Computed values

Ag2PtBr6 (R-3) by rev-vdW-DF2 -> mass per unit volume 6.24 g/cm³, decomposition energy (negative if stable) -41 meV/atom
As4O9 (R-3m) by r²SCANh -> net spin moment 0.00 Bohr magnetons per atom